Simulation summary

AsMgNa (P4/nmm, no. 129) by PBEsol0 => calculated E$_g$ 2.4 eV
AsNb$_2$P (Imm2, no. 44) by PBEsol => a-axis lattice constant 3.354 Å, lattice constant b 3.403 Å, length of lattice vector c 11.45 Å, density 7.415 g/cm3, mean nearest-neighbour distance 2.541 Å, mean nearest-neighbour (NN) distance of niobium for a coordination number of 6 2.565 Å
CeYCu2Zn2P4 (Pm), 1 + 1 superlattice by PBE => ΔE$_f$ -0.8 eV/atom
BN, sheet, two layers, turned 180°, N over B by rev-vdW-DF2 => a-axis lattice constant 2.510 Å, mean nearest-neighbour distance 1.449 Å, thickness between the outermost atoms 3.296 Å, spacing d between monolayer centers in the bilayer 3.295 Å
BN$_2$Sc (P3m1, no. 156) by SCAN (remark: doubtful) => effective mass of electrons 0.99 mₑ
Fe2Co4MnNi (P4/mmm), 1 + 1 superlattice by MACE-MPA-0 (machine-learned potential) => VRH shear modulus G 67.74 GPa, E$_{VRH}$ 175.4 GPa, single-crystal elastic constant C11 185.9 GPa, single-crystal elastic constant C12 109.4 GPa, single-crystal elastic constant C13 128.4 GPa, single-crystal elastic constant C33 181.3 GPa
In$_2$SSe, ultrathin sheet, untwisted bilayer, Se facing a hollow of the other layer by LDA (remark: doubtful) => ionization potential (IP) 6.2 eV
Re₂SSeTe₂ (P3m1, no. 156) by rev-vdW-DF2 => density 9.571 g/cm3, mean nearest-neighbour distance 2.553 Å, a-axis lattice constant 3.313 Å, length of lattice vector c 13.48 Å, mean nearest-neighbour (NN) distance of rhenium for a coordination number of 6 2.609 Å
HfSe2, sheet, two layers, turned 180°, Se over a hollow by optB86b-vdW => electron affinity χ 5.7 eV
Cl$_6$KTeTl (F$\bar{4}$3m, no. 216), 1/1 SL by PET-OMat-S (machine-learned potential) => ΔE$_f$ -1.2 eV/atom
WS2, sheet, two layers, parallel, S over W by optB88-vdW (remark: doubtful) => electron affinity χ 4.2 eV
In$_2$S$_3$, ultrathin sheet, bilayer, 180° twist, S on top of In by HSEsol => calculated E$_g$ 1.6 eV
CaIr$_4$Zr (Pmma, no. 51), 2/2 SL by PBEsol => average volume per atom 17 Å3/atom
MgCdZn2S3Te (Pmm2), 1 + 1 superlattice by PBEsol+D3(BJ) => calculated E$_g$ 0.5 eV
ZrS2, sheet by PBE+D3(BJ) => ΔE$_f$ -1.6 eV/atom
NaLiTaNbO6 (R3), 2 + 2 superlattice by PBE (remark: doubtful) => direction-averaged hole mass m$_h$ (harmonic mean) 2.897 mₑ